First-principles data

crystal & symmetry & case & theory & remark & result \\
\hline
ZnInAsTe & R3m & Va_Te center & DD-RSH-CAM & further charges may be stable & transition level (2+/0) above E_v 0.77 eV; transition level (2+/0) below E_c 0.44 eV \\
pyrite-type ruthenium ditelluride & - & F_Te center & DD-RSH-CAM & - & donor level (1+/0) above E_v 0.58 eV; donor level (1+/0) below E_c 0.00 eV \\